Task: estimate the r²SCAN result for hexagonal Ba<sub>3</sub>CdGa<sub>2</sub>Si<sub>3</sub> in P-62m.
Answer: density 4.94 g/cm³, cohesive energy 3.50 eV/atom and states at Fermi level 0.38 per eV per atom

Task: estimate the HSE result for orthorhombic ordered Cs<sub>0.5</sub>Rb<sub>1.5</sub>S in Pmc2<sub>1</sub>.
Answer: calculated least direct gap 3.19 eV

Task: estimate the r²SCAN result for orthorhombic K<sub>3</sub>Ba<sub>3</sub>Bi<sub>2</sub>Sb in Imm2.
Answer: volume 48.2 Å³ per atom

Q: What does r²SCAN give for hexagonal VCr<sub>2</sub>P<sub>3</sub> in P6<sub>3</sub>/mmc?
A: The energy of formation is -0.69 eV per atom.

Task: estimate the r²SCAN result for Mn6FeGe2 in P42/mnm.
Answer: density 7.15 g/cm³, energy above competing phases 54 meV/atom, cohesive energy 3.61 eV/atom and states at Fermi level 0.71 per eV per atom

Q: What does r²SCAN give for tetragonal YCo<sub>2</sub>Ga<sub>5</sub> in P4/mmm?
A: The energy of formation is -0.32 eV per atom.

Q: What does r²SCAN give for CuCdO2 in I4/mcm?
A: The net moment is 0.00 μB per atom.

Task: estimate the r²SCAN result for trigonal TlFe(SeO<sub>4</sub>)<sub>2</sub> in P321.
Answer: largest atomic moment 3.97 μB, magnetisation 0.31 T and lead of parallel spins over the best other order 0.0 meV per magnetic atom

Task: estimate the r²SCAN result for cubic Mg<sub>4</sub>SiN<sub>4</sub> in P-43m.
Answer: volume 11.3 Å³ per atom

Q: What does r²SCAN give for monoclinic Li<sub>3</sub>Sc(BO<sub>3</sub>)<sub>2</sub> in P2<sub>1</sub>/c?
A: The density is 2.65 g/cm³, the energy above competing phases is -5 meV/atom and the cohesive energy is 5.98 eV/atom.

Q: What does r2SCAN+rVV10 give for Tl4BiO2F3 in P4/nmm?
A: The density is 8.83 g/cm³, the energy above competing phases is 55 meV/atom and the cohesive energy is 3.55 eV/atom.

Task: estimate the r2SCAN+U result for orthorhombic Rb<sub>3</sub>V<sub>2</sub>Br<sub>7</sub> in Cmmm.
Answer: largest atomic moment 2.53 μB, magnetisation 0.00 T and lead of parallel spins over the best other order -107 meV per magnetic atom